crystal  symmetry  functional  calculated direct band gap [eV]  calculated energy gap including spin-orbit interaction [eV]
WSiO5  C2/c  DFT-HSE06  3.86  3.80